Computed values

Q: What does r2SCAN on HSE06 geometries give for Au on Si's site in diamond cubic Si (space group Fd-3m) (charge 0, spin 1/2, about C1 symmetry, nucleus: Si with 3 Si at 2.30 to 2.36 Å and 1 Au at 2.38 Å, 3.95 Å from the atom with the most spin) (remark: not the lowest state that a search found; the ground state is unsure; rough, as it's sensitive to the k-mesh; the isotropic part lacks core polarization)?
A: The isotropic hyperfine constant a(²⁹Si) is -17.2 MHz and the b(²⁹Si) (A∥ = a + 2b) is -6.77 MHz.